Computed values

When the (Al_Zr–Hᵢ) defect complex in ordered Hf₀.₅Zr₀.₅O₂ (#7) (ordered alloy structure) is calculated with HSE06 hybrid DFT (remark: the host may rearrange around Al_Zr(+1)), the binding energy (positive if they attract) (Fermi level at the host's own trapped hole's level) is 0.10 eV. We ran r2SCAN meta-GGA on Sr on Hf's site next to interstitial H in HfO2 (Pca21) (remark: the host may rearrange around Sr_Hf–H_i(+2); the host may rearrange around Sr_Hf(+1)) and found that its binding energy (positive if they attract) (Sr_Hf(+1) + H_i(+1) → Sr_Hf–H_i(+2)) is 0.10 eV. We ran HSE06 hybrid DFT on the (Si_C–Oᵢ) defect complex in 4H-CSi and found that its binding energy (positive if they attract) (Fermi level at mid-gap) is 0.64 eV, its binding energy (positive if they attract) (Fermi level at the conduction band's bottom) is 0.09 eV and its binding energy (positive if they attract) (between neutral defects) is 0.64 eV. We ran r2SCAN meta-GGA on Mn on Ga's site next to interstitial Ga in wurtzite GaN (P63mc) (remark: Mn_Ga–Ga_i(+1) has rearranged away from the named sites) and found that its binding energy (positive if they attract) (Mn_Ga(-1) + Ga_i(+2) → Mn_Ga–Ga_i(+1)) is 3.25 eV. We ran r2SCAN meta-GGA on the (B_Si–F_O) defect complex in α-quartz O₂Si (#154) (remark: B_Si–F_O(-2) has rearranged away from the named sites) and found that its binding energy (positive if they attract) (B_Si(-1) + F_O(-1) → B_Si–F_O(-2)) is -0.92 eV. When the (C_O–C_O) defect complex in c-In₂O₃ is calculated with HSE06 hybrid DFT (remark: a level of C_O–C_O may be missing), the binding energy (positive if they attract) (Fermi level at the conduction band's bottom) is 5.18 eV and the binding energy (positive if they attract) (between neutral defects) is 5.18 eV. We ran HSE06 hybrid DFT on the (N_O–Si_Zr) defect complex in monoclinic O₂Zr (remark: the host may rearrange around N_O(+3)) and found that its binding energy (positive if they attract) (N_O(+3) + Si_Zr(0) → N_O–Si_Zr(+3)) is 2.58 eV. When the (N_O–N_O) defect complex in α-Al₂O₃ is calculated with HSE06 hybrid DFT (remark: the host may rearrange around N_O–N_O(+3)), the binding energy (positive if they attract) (N_O(+1) + N_O(+2) → N_O–N_O(+3)) is 2.71 eV. We ran r2SCAN meta-GGA on the (O_C–S_C) defect complex in diamond (C) (remark: O_C–S_C(0) has rearranged away from the named sites) and found that its binding energy (positive if they attract) (O_C(0) + S_C(0) → O_C–S_C(0)) is 5.78 eV. When the (Cl_O–Va_O) defect complex in cuprite (Cu₂O) is calculated with HSE06 hybrid DFT, the binding energy (positive if they attract) (Fermi level at the valence band's top) is 0.48 eV, the binding energy (positive if they attract) (Fermi level at mid-gap) is 0.48 eV and the binding energy (positive if they attract) (between neutral defects) is 0.56 eV. We ran r2SCAN meta-GGA on the (Ge_Ga–Zr_Ga) defect complex in β-Ga₂O₃ and found that its binding energy (positive if they attract) (Ge_Ga(+1) + Zr_Ga(+1) → Ge_Ga–Zr_Ga(+2)) is -0.31 eV. When the (Sn_Ga–Sn_In) defect complex in GaInO₄Zn (#10) (ordered alloy structure) is calculated with r2SCAN meta-GGA, the binding energy (positive if they attract) (Sn_Ga(+1) + Sn_In(+1) → Sn_Ga–Sn_In(+2)) is -0.33 eV.